DFT results

O5 Ta2 (space group I4/mmm, No. 139) was studied in PBE, where its energy relative to the Pmmn phase equals 112.2 meV/atom.